First-principles data

We ran DFT (PBEsol) on Cu5Rh [P2/m, monoclinic] and found that its formation energy is 0.03 eV/atom.
When PdY2Ge6 [Amm2, orthorhombic] is calculated with DFT (r2SCAN), the formation energy is -0.54 eV/atom.
We ran AM05 on HfCrNaTe4 [Cm, monoclinic] (remark: doubtful: it includes the strain energy of another functional's geometry) and found that its formation energy is -0.55 eV/atom.
When VSn3S6Se2 [C2] is calculated with SevenNet-l3i5 (machine-learned potential), the formation energy is -0.44 eV/atom.
When AuCs5O2Se [P4/mmm, tetragonal] is calculated with DFT (r2SCAN), the formation energy is -1.20 eV/atom.
We ran RPA@r²SCAN on MoTi3Si2 [P-3m1, trigonal] and found that its formation energy is -0.52 eV/atom.
We ran DFT (PBEsol) on NbTl3O4 [I-42m, tetragonal] and found that its formation energy is -1.52 eV/atom.
We ran DFT (PBEsol) on Al2InScO6 [P-3m1, trigonal] and found that its formation energy is -2.88 eV/atom.
We ran PET-OMat-S (machine-learned potential) on NiPt2Zr3Si3 [Imm2, orthorhombic] and found that its formation energy is -0.95 eV/atom.
We ran hybrid DFT (HSE06) on Bi3Cu4Rb [P4/mmm, tetragonal] (remark: doubtful: it includes the strain energy of another functional's geometry) and found that its formation energy is 0.00 eV/atom.
We ran TM on Rh3MoTi4 [P4/mmm, tetragonal] (remark: doubtful: it includes the strain energy of another functional's geometry) and found that its formation energy is -0.62 eV/atom.
When In4PSb3 [I-42m, tetragonal] is calculated with PET-OMAD-S (machine-learned potential), the formation energy is -0.09 eV/atom.
When TaLiTe2 [P63/mmc, hexagonal] is calculated with DFT (PBEsol), the formation energy is -0.58 eV/atom.
When NbTi4C3N2 [R-3m, rhombohedral] is calculated with SevenNet-0 (machine-learned potential), the formation energy is -1.22 eV/atom.
We ran DFT (PBEsol) on Mg2Cd3Te5 [R3m, rhombohedral] and found that its formation energy is -0.55 eV/atom.
We ran PET-OMat-S (machine-learned potential) on PbCd6S7 [R3m] and found that its formation energy is -0.60 eV/atom.